Simulation summary

When a self-supporting film (orientation (001), thickness 2.95 nm) of NbAs (No. 109) (20 atomic layers, unlike faces with the top one Nb-terminated, with 8.3 N atoms/nm² adsorbed in an ordered layer on the top face, 300 K, current along the less conductive in-plane <100> axis) is calculated with DFT-r2SCAN (remark: not checked against measurements; for the clean film: magnetic here, unlike the bulk, perhaps spuriously), the ballistic conductance normalized to the clean-film value in the same crystallographic direction is 1.11.